First-principles data

DFT (PBEsol) gives the band of the bend of OH bonded to La (one mode per cell) at the reacting site before the step La-O-H* + HfCl4 → La-O-HfCl3* + HCl (earlier: LaCp3 binds at O-H and loses Cp as CpH, then H2O replaces the grafted group's Cp with OH, releasing CpH (twice)) on (101)-oriented alpha-cristobalite SiO2 with 4.9 Q3 Si-OH surface sites per nm² (cell area 1.6 nm²) (remark: not checked against measurements; other bonds also changed, which the equation doesn't show; less sure, as it couples to atoms that were held; rough, from few k-points) an in-plane IR intensity per cell (x + y) of 140 km/mol.

r2SCAN+rVV10 predicts that the band of the up-and-down vibration of H bonded to three Mo (mixed with the in-plane vibration of H bonded to three Mo; one mode per cell) at the reacting site before the step Cl* + H* → HCl (earlier: HCl dissociates at a bond to H) on clean Mo(110) (cell area 1.1 nm²) (remark: not checked against measurements) has a per-cell infrared absorption intensity for light polarized normal to the surface of 0.4 km/mol.

DFT (PBEsol) gives the band of the O-C stretch of CH bonded to two C and O (mixed with the C-C stretch of CH3 bonded to C; one mode per cell) at the reacting site before the step O-AlMe(OiPr)* + H2O → O-Al(OH)(OiPr)* + CH4 (earlier: AlMe2(OiPr) monomer binds at O-H and loses Me as CH4) on amorphous InGaZnO4 with 6.9 OH per nm² (1.2 nm² cell) (remark: not checked against measurements; one small patch, and a learned potential made the glass; rough, from few k-points) an in-plane IR intensity per cell (x + y) of 83 km/mol.

DFT (PBEsol) predicts that the band of the Si-H stretch of SiH bonded to three Si (4 modes per cell) at the reacting site after the step Si-H* + Ru(EtCp)(dmpd) → Si-Ru(EtCp)* + Hdmpd (dmpd = 2,4-dimethylpentadienyl) on Si(100)-(2×1), with one H on each dimer atom (1.2 nm² cell) (remark: not checked against measurements; the product may have lower forms) has a per-cell infrared absorption intensity for light polarized normal to the surface of 33 km/mol.

r2SCAN+rVV10 gives the band of the bend of OH bonded to two Al (mixed with the symmetric Mo-O stretch of O bonded to two Al and Mo; the 3rd highest in wavenumber of 3 such; 2 modes per cell) at the reacting site after the step O-H* + (O)2MoF4* → (O)3MoF3* + HF (earlier: MoF6 binds at O-H and loses F as HF, then the grafted group loses F as HF to another O-H) on hydroxylated alpha-Al2O3 (0001) carrying 15.3 × 10¹⁴ bridging OH/cm² (cell area 1.4 nm²) (remark: not checked against measurements; the product may have lower forms) a per-cell infrared absorption intensity for light polarized normal to the surface of 49 km/mol.

r2SCAN+rVV10 predicts that the band of the Mo-O stretch of O bonded to Ge and Mo (one mode per cell) at the reacting site before the step MoO2Cl* → MoO2* + Cl* (earlier: MoO2Cl2 dissociates at its bond to Cl) on clean p(2×2)-reconstructed Ge(100) surface with asymmetric dimers (cell area 1.3 nm²) (remark: not checked against measurements) has a per-cell infrared absorption intensity for light polarized normal to the surface of 0.0 km/mol.

rev-vdW-DF2 gives the band of the Si-O stretch of O bonded to Hf and Si (one mode per cell) at the reacting site after the step O-H* + Hf(NMe2)4 → O-Hf(NMe2)3* + HNMe2 on 4H-SiC(0001) with one Si–OH bond at every outermost Si atom (cell area 1.0 nm²) (remark: not checked against measurements; an idealized termination; the product may have lower forms) a per-cell infrared absorption intensity for light polarized normal to the surface of 35 km/mol.

DFT (PBEsol) gives the band of the antisymmetric Hf-N stretch of NH2 bonded to Hf (mixed with the torsion of NH2 bonded to Al; wag of NH2 bonded to Al; one mode per cell) at the reacting site after the step N-H* + N-Hf(NH2)3* → (N)2Hf(NH2)2* + NH3 (earlier: HfCl4 binds at N-H and loses Cl as HCl, then NH3 replaces the grafted group's Cl with NH2, releasing HCl (three times)) on (10-10) surface of AlN with one NH2 group bonded to each outermost aluminum and one hydrogen atom to each outermost nitrogen (cell area 0.9 nm²) (remark: not checked against measurements; the product may have lower forms) a per-cell infrared absorption intensity for light polarized normal to the surface of 1.2 km/mol.

r2SCAN+rVV10 predicts that the band of the Al-Cl stretch of Cl bonded to Al and Mo (the higher in wavenumber of 2 such; 2 modes per cell) at the reacting site after the step MoCl4* → MoCl3* + Cl* (earlier: MoCl5 dissociates at its bond to Cl) on clean Al(111) (cell area 1.1 nm²) (remark: not checked against measurements; the product may have lower forms) has a per-cell infrared absorption intensity for light polarized normal to the surface of 23 km/mol.

DFT (PBEsol) gives the band of the rock of CH3 bonded to N (the 2nd highest in wavenumber of 3 such; one mode per cell) at the reacting site after the step SiMe2(NMe2)2 → SiMe2(NMe2)* + NMe2* on clean monoclinic HfO2(-111) surface (cell area 1.3 nm²) (remark: not checked against measurements; the product may have lower forms; rough, from few k-points) an in-plane IR intensity per cell (x + y) of 10 km/mol.

r2SCAN+rVV10 gives the band of the antisymmetric N-H stretch of weakly hydrogen-bonded NH2 bonded to Si (one mode per cell) at the reacting site before the step N-H* + SiHCl3 → N-SiHCl2* + HCl on β-Si3N4(0001) covered with NH2 (6.0 nm⁻²) and NH (6.0 nm⁻²) (cell area 1.5 nm²) (remark: not checked against measurements) a per-cell infrared absorption intensity for light polarized normal to the surface of 3.7 km/mol.

rev-vdW-DF2 gives the band of the in-plane vibration of H bonded to three Rh (the lower in wavenumber of 2 such; one mode per cell) at the reacting site before the step Br* + H* → HBr (earlier: HBr dissociates at a bond to H) on clean Rh(111) (cell area 1.0 nm²) (remark: not checked against measurements) a per-cell infrared absorption intensity for light polarized normal to the surface of 0.0 km/mol.